rev-vdW-DF2 gives orthorhombic MgCu$_3$O$_4$ in Amm2, No. 38 (constrained to the MgSn$_3$O$_4$ lattice) a mean distance to the nearest neighbour of 1.923 Å and a mean distance from the Cu site to its 4 nearest neighbours of 1.939 Å.